First-principles data

PET-OMAD-S (machine-learned potential) run on Mo₂ZnC in R3m, No. 160 (remark: without LO-TO splitting) finished: highest zone-center phonon frequency = 659 cm⁻¹
PBEsol run on W₂IrRh₃Al₂ in Amm2, No. 38 finished: density of states within about 0.4 eV of the Fermi level = 0.355 states/eV per atom, energy relative to the I4mm order = 1.520 meV/atom
PBEsol run on InWN₃ in Pmc2₁, No. 26, on the lattice of YWN3 finished: calculated smallest direct gap = 0.811 eV
optB86b-vdW run on Au8Mg3 in C2/m (remark: doubtful: it includes the strain energy of another functional's geometry) finished: formation energy = -0.43 eV per atom
r²SCAN+rVV10 run on Si₂H₄O₂SSe in Pc, No. 7 finished: hole mass (harmonic mean over directions) = 2.761 m_e
r2SCAN run on Co2Al3 in P63/mmc, at 6 GPa finished: volume = 13.8 Å³ per atom
PBEsol run on Ag₆ZnGa in P6̄m2, No. 187 (remark: doubtful: two programs disagree under PBEsol) finished: refractive index at 193 nm = 1.018
PBEsol run on LuIrAl in P-62m finished: formation energy = -0.91 eV per atom
BLYP run on Ag₁₂In₃Bi in Im3̄m, No. 229, -2.4% uniaxial strain along [001] (remark: doubtful: the k-mesh, or the interpolation on it, may be too coarse) finished: density of states within about 0.4 eV of the Fermi level = 0.308 states/eV per atom
r²SCAN+rVV10 run on Zr₂PdLi₃Al₂ in P3m1, No. 156, on the lattice of Zr2PdCu3Al2 finished: density of states within about 0.2 eV of the Fermi level = 0.629 states/eV per atom
HSE06 run on LiRhSe₂ in R3̄m, No. 166 finished: calculated band gap = 1.56 eV
r²SCAN+SOC run on LaOs₂Zn₂C in P4/mmm, No. 123 finished: volume = 15.9 Å³ per atom
vdW-DF-C09 run on PtCu₂Al₃ in P3̄m1, No. 164 finished: density of states within about 0.2 eV of the Fermi level = 0.230 states/eV per atom
PBEsol run on V₂FePtNi₄Pd₄ in P1, No. 1 finished: net magnetic moment = 0.49 μB per atom
TASK run on HfSe₃ in P2₁/m, No. 11, -3% biaxial strain in the (001) plane finished: median energy of the optical transitions = 4.762 eV
LDA run on ThBi in R3̄m, No. 166, +2% uniaxial strain along [0001] finished: density of states within about 0.2 eV of the Fermi level = 1.023 states/eV per atom, mean Fermi velocity = 5.786 10⁵ m/s
HSE06 run on Ti₄TaAl₅ in P4/mmm, No. 123 finished: density of states within about 0.2 eV of the Fermi level = 0.449 states/eV per atom
PBEsol run on CsMg4Bi3 in P4/mmm finished: formation energy = -0.39 eV per atom
r2SCAN run on MnNi₆Zn in P6̄m2, No. 187, -3.6% uniaxial strain along [1-100], other dimensions held (remark: doubtful) finished: energy relative to the unstrained cell = 14.65 meV/atom
rVV10 run on CH₃Cl₃Sn in Pnma, No. 62, at 3 GPa finished: mean electron effective mass = 0.63 electron masses
GW (G₀W₀@HSE06) run on InBPSb in P3m1, No. 156 finished: calculated smallest direct gap = 1.308 eV
PBEsol run on ScAgSi in P6̄2m, No. 189 finished: volume = 17.2 Å³ per atom
r2SCAN run on ordered CdSe₀.₁₂₅Te₀.₈₇₅ in Pmm2, No. 25, on the lattice of Hg8SeTe7 finished: elastic Debye temperature = 163.9 K
v2-sregTM run on Y₂Hf₃ZrRh₆ in I4mm, No. 107 finished: density of states within about 0.4 eV of the Fermi level = 0.755 states/eV per atom